Simulation summary

| crystal | space group | case | method | remark | result |
|---|---|---|---|---|---|
| m-HfO$_{2}$ | - | H at an interstitial site adjacent to C incorporated on the O sublattice, 3-fold Hf-coordinated O site, mean distance 2.08 Å, total magnetic moment 0 μB for q = +1 and 1 μB for q = 0 | DD-r²SCAN | it has rearranged away from the named sites; a lower electronic state was found; one charge is never the lowest (negative U); other motions may carry the capture; the carrier changes its orbital on the way; one vibration describes it poorly; the host also self-traps holes; from an extrapolated curve; such barriers missed their lab check, and real ones can be far lower | Marcus barrier height for hole trapping at the defect with charge 0 0.01 eV |
| diamond cubic Si | Fd-3m | vacancy of Si next to a vacancy of Si, net spin 1 μB at charge +1 and 0 μB at charge 0 | r2SCAN | may be a broken-symmetry spin state; such barriers missed their lab check, and real ones can be far lower | Marcus barrier height for electron trapping at the defect with charge +1 2.13 eV; classical activation energy for hole capture at charge 0, from the CC diagram 0.00 eV; Marcus barrier height for hole trapping at the defect with charge 0 0.00 eV |
| beta-Ga$_{2}$O$_{3}$ | - | Fe incorporated on the Ga sublattice, 6-fold O-coordinated Ga site, mean distance 2.00 Å, total magnetic moment 5 μB for q = 0 and 4 μB for q = -1 | r2SCAN | one charge would lose its carrier to a band; this level is far from its measurements; from an extrapolated curve; such barriers missed their lab check, and real ones can be far lower | Marcus barrier height for electron trapping at the defect with charge 0 0.25 eV |
| 4H-SiC | P63mc | Be on C's site, on the quasi-cubic site of C, net spin 1 μB at charge +3 and 0 μB at charge +2 | HSE06 | it has rearranged away from the named sites; such barriers missed their lab check, and real ones can be far lower | Marcus barrier height for electron trapping at the defect with charge +3 1.07 eV; classical activation energy for hole capture at charge +2, from the CC diagram 0.01 eV; Marcus barrier height for hole trapping at the defect with charge +2 0.00 eV |